Computed values

Gd2Co2SiGe5 in Amm2
functional: PBEsol
average nearest-neighbor distance for germanium atoms: 2.281 Å